Simulation summary

Calculations on an N dangling bond (backed by three Ga) near the interface of Al2O3 on Al0.25Ga0.75N(0001) (1.0 Å into the Al0.25Ga0.75N from interface 2, the N face, (000-1), of Al0.25Ga0.75N against Al2O3, total charge 0, reaction: N-H → bare N + H on a nearby anion) with HSE06 hybrid DFT (remark: one path at one site in one model; not checked against measurements) yield a forward barrier of 1.76 eV, a reverse barrier of 0.11 eV and a reaction energy (final less initial state) of 1.65 eV.

Calculations on N2H4 adsorbed on hydroxylated bixbyite In2O3(111), with 3.4 bridging OH per nm² (coverage 0.56 per nm², intact) with r2SCAN+rVV10 (remark: not checked against measurements) yield an adsorption energy (negative if bound) of -1.46 eV.

Calculations on heavily carbon-doped InAlP2 (P-4m2) with 12.5% aluminum-site substitution (1.4×10²¹ cm⁻³) (chemically ordered alloy, neutral supercell dopants, host r2SCAN lattice constants, m site symmetry, SOC neglected) with TASK on r2SCAN geometries (remark: not checked against measurements; another form is close in energy, and other methods may prefer it) yield a shift on doping of the lowest level into which the conduction band edge splits (majority spin) of 0.125 eV, a spectral weight of the lowest level into which the conduction band edge splits (majority spin) of 58 %, a shift on doping of the second-lowest level into which the conduction band edge splits (majority spin) of 0.307 eV, a spectral weight of the second-lowest level into which the conduction band edge splits (majority spin) of 19 %, a shift on doping of the third-lowest level into which the conduction band edge splits (majority spin) of 0.735 eV and a spectral weight of the third-lowest level into which the conduction band edge splits (majority spin) of 7 %.

Calculations on B on N's site next to N on B's site in h-BN [P63/mmc] (at the measured lattice, charge +1, spin 1/2, about Cs symmetry, nucleus: N with 3 B at 1.41 to 1.46 Å, 2.92 Å from the atom with the most spin) with DD-PBE0 on HSE06 geometries yield an isotropic ¹⁴N hyperfine coupling a of 2.45 MHz, an axial ¹⁴N hyperfine coupling b (A∥ = a + 2b) of 3.17 MHz, a quadrupole coupling eQVzz/h of ¹⁴N of -1.00 MHz and a net spin on the atom (in its Voronoi cell) of 0.060 electrons.